hexagonal Ca3Rh (P6_3/m, no. 176); r2SCAN; ε2^inter(0.5 eV): 56; ε2^inter(0.75 eV): 59; ε2^inter(1 eV): 35; ε2^inter(1.25 eV): 20; ε2^inter(1.5 eV): 16; ε2^inter(2 eV): 9.7
orthorhombic ErAlGe (Cmcm, no. 63); r2SCAN; ε2^inter(0.5 eV): 21; ε2^inter(0.75 eV): 20; ε2^inter(1 eV): 29; ε2^inter(1.25 eV): 25; ε2^inter(1.5 eV): 21; ε2^inter(2 eV): 23